{"compound": "trigonal ScGe2SbSe5", "space_group": "P3m1, #156", "method": "DFT-LDA", "volume per atom [Å^3/atom]": 24}
{"compound": "orthorhombic Mo3TiB4", "space_group": "Pmm2, #25", "method": "HSEsol+SOC", "volume per atom [Å^3/atom]": 10}
{"compound": "CaRu2P2", "space_group": "I4/mmm", "method": "r²SCAN", "volume per atom [Å^3/atom]": 16}
{"compound": "rhombohedral NiBaBr6", "space_group": "R-3m, #166", "method": "optB86b-vdW", "volume per atom [Å^3/atom]": 28}